{"formula": "Sr2SnTiO6", "sg": "Pmm2", "xc": "MACE-MPA-0 (machine-learned potential)", "atomic volume [Å³/atom]": 13}
{"formula": "MnFeCo2", "sg": "Cmm2", "xc": "PET-OMat-S (machine-learned potential)", "lowest zone-centre optic mode frequency (negative when imaginary) [cm^-1]": 27.91}